Simulation summary

0.5 ML O(3-fold hollow)/Mo(110)-(2×1), surface Mo atom (bonded to 2 O and 10 Mo, and to C of the adsorbate; 1.1 Å below the adsorbate-free surface's top heavy atom) beside intact adsorbed (benzene)(1,3-cyclohexadiene)ruthenium, coverage 0.89 per nm²
functional: r²SCAN on r²SCAN+rVV10 geometries
remark: partly dissociated, with a bond stretched by over 18%; at best metastable, as a reacted form is lower
atoms-in-molecules (AIM) charge on Mo in the ground state: 0.68 e
q$_{Bader}$(Mo) with the core hole (hole charge included): 0.22 e